Simulation summary

Calculations on a Si vacancy near the interface of nitridated SiO₂ with the polar faces of 4H-SiC (3.2 Å into the 4H-SiC from interface 1, the Si face, (0001), of 4H-SiC against nitrided SiO2, at a site bonded to 4 C) with HSE06 hybrid DFT (remark: one site in one model; this method missed its lab check) yield a C1̄3 A_iso for the atom with the most unpaired spin in the -3 charge state of 117.9 MHz.